First-principles data

- second intermediate in the aqueous cleavage of the Si-N bond of Si(NH2)2-NH in the ring Si(NH2)2NH(SiH2NH)3 (a cluster model of silicon nitride) by HF2⁻, 3 further explicit waters, etchant at 1 mol/L, associative path; at this point: adduct: B3LYP-D4/C-PCM internuclear distance of the scissile Si–N bond to the leaving group 2.089 angstrom, new Si–F bond length 1.727 angstrom, ∠(new bond, bond to LG) 177 deg
- the third intermediate in the aqueous cleavage of the Si-N bond of SiF3-N(CH3)2 (a cluster model of SiCN) by F⁻, 3 further explicit waters, etchant at 1 mol/L, associative path; at this point: adduct: B3LYP-D4/C-PCM internuclear distance of the scissile Si–N bond to the leaving group 2.027 angstrom, new Si–O bond length 1.751 angstrom, ∠(new bond, bond to LG) 87 deg
- sixth transition state in the aqueous cleavage of the Si-N bond of SiF3-NHSiF3 (a cluster model of silicon nitride) by HF2⁻, 3 further explicit waters, etchant at 1 mol/L, associative path; at this point: Si-N breaks: B3LYP-D4/C-PCM internuclear distance of the scissile Si–N bond to the leaving group 2.800 angstrom, magnitude of the imaginary wavenumber 43 cm^-1
- fifth transition state in the aqueous cleavage of the Si-N bond of Si(NH2)2F-N(SiH3)2 (a cluster model of silicon nitride) by HO2⁻ (keeping its O-O bond), 3 further explicit waters, etchant at 1 mol/L, associative path; at this point: Si-N breaks and H transfer: B3LYP-D4/C-PCM internuclear distance of the scissile Si–N bond to the leaving group 2.411 angstrom, magnitude of the imaginary wavenumber 100 cm^-1
- fourth intermediate in the aqueous cleavage of the Si-N bond of Si(NH2)F2-NHSiH3 (a cluster model of silicon nitride) by H3PO4 with H3O⁺, 3 further explicit waters, etchant at 1 mol/L, its parts already together, associative path; at this point: adduct: B3LYP-D4/C-PCM internuclear distance of the scissile Si–N bond to the leaving group 1.945 angstrom
- the gas-phase reaction MoO2Br2 + Si(NH2)(OSiH3)3 → MoO(OSi(OSiH3)3)(NH2)Br2, second reactant: a molecular model of an amino group on oxide; surface modeled: silicon oxynitride: ωB97X-D3(BJ) (remark: the new group bends back onto the metal, which a surface may not allow) d(Si–N) of the broken bond in the product 4.13 angstrom, Mayer bond order between the formerly bonded Si and N atoms in the product 0.00, interatomic distance R(Mo-N) of the newly created bond in the product 1.89 angstrom, Mayer's bond order for the new molybdenum-nitrogen bond in the reaction product 1.44, interatomic distance R(Si-O) of the newly created bond in the product 1.64 angstrom, Mayer's bond order for the new silicon-oxygen bond in the reaction product 1.12
- fourth transition state in the aqueous cleavage of the Si-N bond of Si(NH2)2F-N(SiH3)2 (a cluster model of silicon nitride) by H3PO4 with H3O⁺, 3 further explicit waters, etchant at 1 mol/L, its parts already together, associative path; at this point: H transfer: B3LYP-D4/C-PCM internuclear distance of the scissile Si–N bond to the leaving group 1.812 angstrom, magnitude of the imaginary wavenumber 278 cm^-1
- intermediate of the gas-phase ligand exchange Ti(N(CH3)2)2Cl2 + SiH2Cl2 → Ti(N(CH3)2)Cl3 + SiH2ClN(CH3)2, total spin 0, having both the existing and the new bonds: ωB97X-D3(BJ) Si–N distance (bond formed in the reaction) 2.00 angstrom, MBO(Si–N) for the bond formed during the reaction 0.59